Calculated properties

AlN, Sc–N complex (Sc(Al)–N(i)), charge 0, spin 1/2, about Cs symmetry, nucleus: Al with 4 N at 1.87 to 1.90 Å, 4.57 Å from the atom with the most spin, mean of 2 alike
functional: PBEsol on HSE06 geometries
quadrupole coupling eQVzz/h of ²⁷Al: -2.19 MHz
net spin on the atom (in its Voronoi cell): 0.003 electrons

α-Al2O3, Pt substituting for Al (Pt(Al)), charge -1, spin 1, about C3 symmetry, nucleus: Al with 6 O at 1.81 to 1.99 Å, 3.59 Å from the atom with the most spin, mean of 3 alike
functional: DD-PBE0 on HSE06 geometries
quadrupole coupling eQVzz/h of ²⁷Al: -4.57 MHz
net spin on the atom (in its Voronoi cell): 0.002 electrons